With GGA-PBE, we obtain for ordered Mg₀.₅Zn₀.₅O (Pmm2) (Pmm2 order) (remark: doubtful: it includes the strain energy of another functional's geometry) a formation enthalpy of -1.94 eV/atom.
With GGA-PBEsol, we obtain for Cs3Bi (P63/mmc) (remark: doubtful: the average over energy may be far from the value at the Fermi level itself, and can even change the other way) an average DOS within approximately ±0.2 eV of the Fermi level of 0.217 states/eV per atom.